Calculated properties

With Stillinger-Weber (force field), we obtain for Zn2HgCdSe4 (P-42m) a Voigt–Reuss–Hill shear modulus of 25.67 GPa, a Young's modulus E in the Hill approximation of 67.23 GPa, an elastic stiffness constant C11 of 88.67 GPa, an elastic stiffness constant C12 of 49.58 GPa, an elastic stiffness constant C13 of 42.61 GPa and an elastic stiffness constant C33 of 83.23 GPa.
With DFT (r2SCAN), we obtain for AlCdAsSe (R3m) a Voigt–Reuss–Hill shear modulus of 28.40 GPa, a Young's modulus E in the Hill approximation of 74.11 GPa, an elastic stiffness constant C11 of 103.9 GPa, an elastic stiffness constant C12 of 40.84 GPa and an elastic stiffness constant C13 of 38.76 GPa.
Calculations on SnGeSe4 (C2/m) with DFT (LDA) yield a Voigt–Reuss–Hill shear modulus of 17.39 GPa, a Young's modulus E in the Hill approximation of 45.59 GPa and a polycrystalline Poisson's ratio ν (Hill average) of 0.311.
With DFT (PBEsol), we obtain for Cd6SSeTe4 (P3m1) a Voigt–Reuss–Hill shear modulus of 13.95 GPa, a Young's modulus E in the Hill approximation of 37.89 GPa, an elastic stiffness constant C11 of 63.79 GPa, an elastic stiffness constant C12 of 36.59 GPa and an elastic stiffness constant C13 of 31.68 GPa.
Calculations on RbNaBr2 (R-3m) with PET-OMat-S (machine-learned potential) yield a Voigt–Reuss–Hill shear modulus of 7.47 GPa, a Young's modulus E in the Hill approximation of 19.16 GPa, an elastic stiffness constant C11 of 22.19 GPa, an elastic stiffness constant C12 of 9.93 GPa, an elastic stiffness constant C13 of 10.77 GPa and an elastic stiffness constant C33 of 25.48 GPa.
With PET-OMat-S (machine-learned potential), we obtain for Cd6Se4TeS (Cm) a Voigt–Reuss–Hill shear modulus of 14.88 GPa, a Young's modulus E in the Hill approximation of 40.11 GPa, a polycrystalline Poisson's ratio ν (Hill average) of 0.347, a longitudinal acoustic velocity (polycrystalline average) of 3.478 km/s, a polycrystalline transverse sound velocity of 1.682 km/s and a Debye characteristic temperature from elastic data of 180.6 K.
Calculations on Cd5SSe4 (I-4m2) with PET-MAD-S 1.6 (machine-learned potential) yield a Voigt–Reuss–Hill shear modulus of 15.34 GPa, a Young's modulus E in the Hill approximation of 41.79 GPa, an elastic stiffness constant C11 of 76.09 GPa, an elastic stiffness constant C12 of 30.72 GPa, an elastic stiffness constant C13 of 44.67 GPa and an elastic stiffness constant C33 of 61.24 GPa.
With DFT (PBEsol), we obtain for HgAsP (R3m) a Voigt–Reuss–Hill shear modulus of 13.14 GPa, a Young's modulus E in the Hill approximation of 34.00 GPa, an elastic stiffness constant C11 of 92.15 GPa, an elastic stiffness constant C12 of 22.17 GPa, an elastic stiffness constant C13 of 14.50 GPa and an elastic stiffness constant C33 of 21.73 GPa.
Calculations on Ni2CuMo (Pmm2) with MACE-MPA-0 (machine-learned potential) yield a Voigt–Reuss–Hill shear modulus of 55.42 GPa, a Young's modulus E in the Hill approximation of 151.5 GPa, a polycrystalline Poisson's ratio ν (Hill average) of 0.366, a longitudinal acoustic velocity (polycrystalline average) of 5.326 km/s, a polycrystalline transverse sound velocity of 2.445 km/s and a Debye characteristic temperature from elastic data of 354.4 K.
Calculations on Bi2Sr2O2S3 (C2/m) with MACE-MPA-0 (machine-learned potential) yield a Voigt–Reuss–Hill shear modulus of 15.28 GPa, a Young's modulus E in the Hill approximation of 40.15 GPa, a polycrystalline Poisson's ratio ν (Hill average) of 0.314, a longitudinal acoustic velocity (polycrystalline average) of 3.162 km/s, a polycrystalline transverse sound velocity of 1.647 km/s and a Debye characteristic temperature from elastic data of 191.2 K.
Calculations on SnCa6Se2S6 (Fm-3m) with PET-OMat-S (machine-learned potential) yield a Voigt–Reuss–Hill shear modulus of 31.98 GPa, a Young's modulus E in the Hill approximation of 78.20 GPa, an elastic stiffness constant C11 of 99.74 GPa, an elastic stiffness constant C12 of 20.63 GPa, an elastic stiffness constant C44 of 27.73 GPa and a polycrystalline Poisson's ratio ν (Hill average) of 0.223.
With PET-OMat-S (machine-learned potential), we obtain for Ga5N2AsSb2 (R3m) a Voigt–Reuss–Hill shear modulus of 14.83 GPa, a Young's modulus E in the Hill approximation of 40.98 GPa, an elastic stiffness constant C11 of 62.52 GPa, an elastic stiffness constant C12 of 47.32 GPa, an elastic stiffness constant C13 of 51.08 GPa and an elastic stiffness constant C33 of 121.1 GPa.